outward diffusion of S at the Si-terminated MnP-type RhSi(011) surface, b < a < c, 1.3 S/nm², deeper (2.15–4.3 Å) to shallower (≤ 2.15 Å) most stable site by r2SCAN+rVV10 on rescaled rev-vdW-DF2 geometries (remark: not checked against measurements; a whole plane shifted sideways, so it may depend on the slab's size; a lower route may have been missed; the saddle leads to a state with a displaced host atom) => overall barrier height excluding zero-point energy 1.78 eV
inward diffusion of N at the Al/Ni-terminated NiAl(110) surface, the most weakly bound atom of an adsorbed layer of 5.7 N atoms/nm² (4 per cell), with the others left on the surface, from its most stable site on the surface to that up to 2.15 Å deep by rev-vdW-DF2 (remark: not checked against measurements) => overall barrier height excluding zero-point energy 1.36 eV, barrier zero-point correction ΔZPE -0.03 eV, rate prefactor ν at 300 °C 7.7e+12 s⁻¹
a-Al₂O₃ with an areal fluorine density of 7.2×10¹⁴ cm⁻², ligand transfer F* + Zn(CH3)2 → CH3* + ZnF(CH3), which hands CH3 to a top Al atom (originally bonded to 2 O and 2 F), A = 1.11 nm² per surface cell by ωB97M-V//r2SCAN+rVV10 (remark: r2SCAN+rVV10 missed its lab check on barriers; a more strongly bound state lies off this path; one patch of a glass that a learned potential made; the surface is metastable, as it has a lower form) => effective activation energy Ea,eff (largest uphill climb from any state to a later one, desorption included) 1.72 eV
outward diffusion of carbon at the Al-terminated γ-TiAl(110) surface, indices of the four-atom cell, 1.5 C atoms/nm², from its most stable site up to 2.15 Å deep to that on the surface by RPBE on rescaled rev-vdW-DF2 geometries (remark: not checked against measurements) => overall barrier height excluding zero-point energy 2.23 eV
inward diffusion of Cl at the Al-terminated Al3Ta(110) surface, 1.4 Cl atoms/nm², from its most stable site on the surface to that 2.15 to 5 Å deep by BEEF-vdW on rescaled rev-vdW-DF2 geometries (remark: not checked against measurements; the saddle leads to a state with a displaced host atom) => overall barrier height excluding zero-point energy 7.28 eV
AlN(101̄0) surface passivated with one fluorine atom on every top-layer aluminum and one hydrogen atom on every top-layer nitrogen, etch step *Al + *NH2 + HCl(g) → *Al-Cl + NH3(g) (HCl turning NH2 into NH3; once the site has reacted with 1 HCl), 0.93 nm² slab model by RPBE//r2SCAN+rVV10 (remark: not checked against measurements; a higher saddle may lie on the way; includes a rearrangement after desorption; includes the relief of any strain from the step before; the saddle covers only a later part of the step) => largest forward energy span between any two states of the reaction profile, including desorption 2.66 eV
inward diffusion of O at the Si-terminated ZrSi2(021) surface, axes c < a < b, the most weakly bound atom of an adsorbed layer of 4.9 O atoms/nm² (3 per cell), with the others left on the surface, from its most stable site up to 2.58 Å deep to that 2.58 to 5.16 Å deep by BEEF-vdW on rescaled rev-vdW-DF2 geometries (remark: not checked against measurements) => overall barrier height excluding zero-point energy 1.24 eV
aminated m-HfO₂(001) (3.8 bridging NH₂/nm², 3.8 bridging OH/nm²), etch step *Hf + *OH + HF(g) → *Hf-F + H2O(g) (HF turning OH into H2O), A = 1.06 nm² per surface cell by ωB97M-V//r2SCAN+rVV10 (remark: not checked against measurements; a higher saddle may lie on the way; other bonds change too; the path doesn't form the gaseous product; the surface is metastable, as it has a lower form) => effective activation energy Ea,eff (largest uphill climb from any state to a later one, desorption included) 0.37 eV
amorphous SiO2 with 4.1 OH per nm², reaction O-H* + O-Y(MeCp)2* → (O)2Y(MeCp)* + MeCpH (later ligand exchange; following O-H* + Y(MeCp)3 → O-Y(MeCp)2* + MeCpH; the grafted Y is bonded to one O and one OH of the surface), 1.45 nm² cell by rev-vdW-DF2//r2SCAN+rVV10 (remark: r2SCAN+rVV10 missed its lab check on barriers; one patch of a glass that a learned potential made; the path ends above the lowest product, and the step's own rise may be far lower) => maximum rise in energy from any state to a later one on the full reaction and desorption profile 1.81 eV
F-terminated β-Ga₂O₃(010) (11.6 F/nm²), ligand transfer F* + SiCl2(CH3)2 → Cl* + SiFCl(CH3)2, which hands Cl to a top Ga atom (originally bonded to 3 F and 2 O), A = 1.37 nm² per surface cell by HSE06-D3(BJ)//r2SCAN+rVV10 (remark: r2SCAN+rVV10 missed its lab check on barriers; a more strongly bound state lies off this path; the ligand ends on another atom; the surface is metastable, as it has a lower form) => effective activation energy Ea,eff (largest uphill climb from any state to a later one, desorption included) 0.38 eV
near-surface diffusion of atomic B into the Cu(110) slab, 1.8 B atoms/nm², from the lowest-energy site within 2.15 Å below the surface to the lowest-energy site at a depth of 2.15–4.3 Å by RPBE on rescaled rev-vdW-DF2 geometries (remark: not checked against measurements; a host atom moved far off its site) => overall barrier height excluding zero-point energy 0.86 eV
ZrF₄(100) in the β phase, ligand transfer F* + SiHCl(CH3)2 → Cl* + SiHF(CH3)2, which hands Cl to a top Zr atom (originally bonded to 6 F), A = 1.54 nm² per surface cell by RPBE//r2SCAN+rVV10 (remark: r2SCAN+rVV10 missed its lab check on barriers; a more strongly bound state lies off this path) => effective activation energy Ea,eff (largest uphill climb from any state to a later one, desorption included) 1.10 eV
five-coordinate site of ScF₃(100), ligand transfer F* + BCl3 → Cl* + BFCl2, which hands Cl to a top Sc atom (originally bonded to 5 F), A = 1.62 nm² per surface cell by HSE06-D3(BJ)//r2SCAN+rVV10 (remark: r2SCAN+rVV10 missed its lab check on barriers; a higher saddle may lie on the way; a lower path may exist; a more strongly bound state lies off this path) => effective activation energy Ea,eff (largest uphill climb from any state to a later one, desorption included) 1.22 eV
subsurface C migration toward the (101̄1) surface of Ru, carbon at 1.5 atoms/nm², resurfacing from the most favorable site at most 2.15 Å deep to the most favorable surface site by rev-vdW-DF2 (remark: this method missed its lab check) => overall barrier height excluding zero-point energy 0.04 eV, barrier zero-point correction ΔZPE -0.02 eV, rate prefactor ν at 300 °C 7.5e+12 s⁻¹
inward diffusion of F at the Si-terminated C49-TiSi2(021) surface, axes a < c < b, 1.2 F atoms/nm², from its most stable site up to 2.37 Å deep to that 2.37 to 4.73 Å deep by RPBE on rescaled rev-vdW-DF2 geometries (remark: not checked against measurements; the real surface would probably be partly covered by its own adatoms; a host atom moved far off its site; metastable, as a structure with a displaced host atom lies lower; a lower route may have been missed) => overall barrier height excluding zero-point energy 1.02 eV
β-Si3N4(0001) with 6.0 NH2 and 6.0 NH per nm², etch step (*N)2(*NH)SiF + HF(g) + HF(g) → (*N)(*NH)SiF2 + *NH + HF(g) (HF breaking the Si-N back bond (to *N), with a second HF as the proton's relay), 1.50 nm² cell by rev-vdW-DF2//r2SCAN+rVV10 (remark: r2SCAN+rVV10 missed its lab check on barriers; a barrierless path may exist; a better way to the gas may need less; a higher saddle may lie on the way; the saddle covers only part of the step) => effective activation energy Ea,eff (largest uphill climb from any state to a later one, desorption included) 1.86 eV
inward diffusion of O at the N-terminated ε-TaN(10-11) surface, the most weakly bound atom of an adsorbed layer of 9.5 O atoms/nm² (8 per cell), with the others left on the surface, from its most stable site on the surface to that up to 2.15 Å deep by RPBE on rescaled rev-vdW-DF2 geometries (remark: not checked against measurements; the layer reconstructs the surface, and other reconstructions may be lower; metastable, as a structure with a displaced host atom lies lower; the highest saddle may be that of a move along the surface; the saddle leads to a state with a displaced host atom) => overall barrier height excluding zero-point energy 2.07 eV
near-surface diffusion of atomic S into the Ta(110) slab, 1.6 × 10¹⁴ S atoms/cm², from the preferred adsorption site to the preferred site up to 2.15 Å below the surface by r2SCAN+rVV10 on rescaled rev-vdW-DF2 geometries (remark: not checked against measurements; the saddle leads to a state with a displaced host atom) => overall barrier height excluding zero-point energy 3.39 eV
MgF2(110), ligand transfer F* + AlCl(CH3)2 → CH3* + AlFCl(CH3), which hands CH3 to a top Mg atom (originally bonded to 5 F), 1.58 nm² cell by ωB97M-V//r2SCAN+rVV10 (remark: r2SCAN+rVV10 missed its lab check on barriers; a higher saddle may lie on the way; a lower path may exist; the barrier may be largely the molecule's release from another site; the product has a lower form; the saddle may be that of another motion) => effective activation energy Ea,eff (largest uphill climb from any state to a later one, desorption included) 3.90 eV
outward N diffusion at ScSi(010) (Sc-terminated), axes c < a < b, the most weakly bound atom of an adsorbed layer of 10.3 N atoms/nm² (6 per cell), with the others left on the surface, from its most stable site up to 2.15 Å deep to that on the surface by RPBE on rescaled rev-vdW-DF2 geometries (remark: not checked against measurements) => overall barrier height excluding zero-point energy 1.29 eV
RuO₂(110) at zero adsorbate coverage, etch step *OH + *OH → *O + H2O(g) (H2O forming from OH and a neighbouring OH; once the site has reacted with 2 HCl), A = 1.18 nm² per surface cell by r2SCAN+rVV10 (remark: not checked against measurements; a better way to the gas may need less; r2SCAN+rVV10's magnetism here may be an artefact; the initial surface may have a lower form) => effective activation energy Ea,eff (largest uphill climb from any state to a later one, desorption included) 3.18 eV
clean rutile TiO₂(110) surface, etch step *OH + *OH → *O + H2O(g) (H2O forming from OH and a neighbouring OH; once the site has reacted with 2 HCl), A = 1.15 nm² per surface cell by RPBE//r2SCAN+rVV10 (remark: not checked against measurements; a better way to the gas may need less; sensitive to the slab's thickness; the initial surface may have a lower form) => effective activation energy Ea,eff (largest uphill climb from any state to a later one, desorption included) 1.15 eV
C penetration into RuAl(110) (Al/Ru termination), 1.3 × 10¹⁴ C atoms/cm², from the preferred adsorption site to the preferred site up to 2.15 Å below the surface by BEEF-vdW on rescaled rev-vdW-DF2 geometries (remark: not checked against measurements) => overall barrier height excluding zero-point energy 1.28 eV
inward diffusion of N at the ferromagnetic Ni(111) surface, 2.1 N atoms/nm², from the lowest-energy site within 2.15 Å below the surface to the lowest-energy site at a depth of 2.15–4.3 Å by r2SCAN+rVV10 on rescaled rev-vdW-DF2 geometries (remark: the same calculation in rev-vdW-DF2 missed its lab check) => overall barrier height excluding zero-point energy 2.06 eV